| crystal | case | functional | remark | acceptor level (0/1−) below Ec [eV] | acceptor level (0/1−) above Ev [eV] |
|---|---|---|---|---|---|
| N_O in a-InGaZnO₄ | local environment of the original O: three In–O bonds (2.06, 2.21, 2.24 Å), one Zn–O bond (2.16 Å) | HISS | a learned potential made the glass; not checked against measurements, and a related check on crystals missed; a single hole may be bound too weakly; one site in one model; includes a lasting rearrangement of the glass | 1.32 | 2.14 |